Computed values

We ran harmonic transition-state theory on optB88-vdW//rev-vdW-DF2 on Mo(PF3)4(a) → Mo(PF3)3(a) + PF3(a) at the Si-terminated MoSi2(112) surface, tetragonal polymorph (remark: the same calculation in rev-vdW-DF2 missed its lab check on barriers) and found that its log10 kb (s⁻¹ per site, unit coverages) at 300 °C is 6.6.

When the SiCl(CH3)2* fragmentation step giving SiClCH3* + CH3* on an Mo(110) slab is calculated with harmonic transition-state theory on RPBE//rev-vdW-DF2 (remark: only an estimate, as no saddle converged; a reactant or product has no intact minimum), the log10 kb (s⁻¹ per site, unit coverages) at 300 °C is 7.8.

We ran harmonic transition-state theory on optB88-vdW//rev-vdW-DF2 on splitting of chemisorbed CH2CHCHCH2 into adsorbed CH2CHCHCH and a hydrogen adatom on Si-terminated C54-type TiSi2(111) (remark: the same calculation in rev-vdW-DF2 missed its lab check on barriers; the surface itself rearranges) and found that its log10 kb (s⁻¹ per site, unit coverages) at 300 °C is 5.4.

When the reaction Al(C2H5)3* + Ti(N(CH3)2)2Cl2* → Al(C2H5)3Cl* + Ti(N(CH3)2)2Cl* on Al-terminated Al3Ti(110) is calculated with harmonic transition-state theory on rev-vdW-DF2 (remark: this method missed its lab check on barriers; the program warned about an electronic state; close to its periodic image, so may depend on the cell's size; a lower path, on which other bonds change too, may exist; a reactant or product has no intact minimum), the log10 kb (s⁻¹ per site, unit coverages) at 300 °C is 1.1.